Formula; Symmetry; System; Functional; Electron affinity [eV]
SnGe; P63mc; (10-10) surface, 11.2 Å film, hydrogen-capped; HSE; 3.8
scheelite-type LuO4V; -; (1 0 1) surface, 13.5 Å film; r2SCAN+rVV10; 3.2